Computed values

At the rev-vdW-DF2 level, interstitial sulfur just below the titanium (0001) surface (1.9 sulfur atoms per nm², in the most stable of the sites lying up to 2.15 Å under the surface) (remark: this method missed its lab check on pure metals; magnetic, but relaxed without spin) shows an absorption energy E_abs (S from gaseous H2S minus H2, negative values exothermic) of -2.16 eV and a ΔE vs. S(ads) of 1.30 eV.